formula	system	theory	CQ(²⁵Mg) [MHz]	nuclear quadrupole coupling asymmetry η	spin density integrated over the atom's Voronoi cell [electrons]	s-projected spin magnetization within the atom's PAW sphere [electrons]	integrated p spin density inside the atomic PAW sphere [electrons]	atomic d spin population ρd (PAW sphere) [electrons]
B1 MgO	Na-on-Mg substitution next to a vacant Mg site, charge -1, spin 1, about C2v symmetry, nucleus: Mg with 6 O at 2.04 to 2.15 Å, 2.15 Å from the atom with the most spin, mean of 4 alike	HSE06	4.42	0.39	-0.006	-0.001	-0.001	-0.001